First-principles data

AuCu3-type ScIn3 (space group Pm-3m); r2SCAN meta-GGA; nearest-neighbour Sc–In distance: 3.18 Å
BaZn5 (space group P6/mmm); r2SCAN meta-GGA; Zn–Zn nearest-neighbor distance: 2.68 Å; nearest-neighbour Ba–Zn distance: 3.27 Å
Mg4Rh2PdAg (space group R-3m); r2SCAN meta-GGA; nearest-neighbour Mg–Pd distance: 2.66 Å; nearest-neighbour Mg–Rh distance: 2.69 Å; nearest-neighbour Mg–Ag distance: 2.74 Å
Eu3Zn2Sb3O14 (space group R-3m); r2SCAN meta-GGA; nearest-neighbour Zn–O distance: 1.91 Å; nearest-neighbour Sb–O distance: 1.94 Å; nearest-neighbour Eu–O distance: 2.35 Å
monoclinic Ba2Sr7Ca2 (space group C2/m); r2SCAN meta-GGA; nearest-neighbour Sr–Ca distance: 3.91 Å; nearest-neighbour Ba–Ca distance: 4.10 Å; Sr–Sr nearest-neighbor distance: 4.14 Å
monoclinic ordered Hf0.5Zr0.25Ti0.25N (space group P2/m); r2SCAN meta-GGA; nearest-neighbour Hf–N distance: 2.22 Å; nearest-neighbour Ti–N distance: 2.23 Å; nearest-neighbour Zr–N distance: 2.26 Å
monoclinic CsH2 (space group C2/m); r2SCAN meta-GGA; H–H nearest-neighbor distance: 0.75 Å; nearest-neighbour Cs–H distance: 3.09 Å
cubic Sr2RhPtZn6 (space group Fm-3m); r2SCAN meta-GGA; nearest-neighbour Rh–Zn distance: 2.38 Å; nearest-neighbour Pt–Zn distance: 2.43 Å; nearest-neighbour Sr–Zn distance: 3.40 Å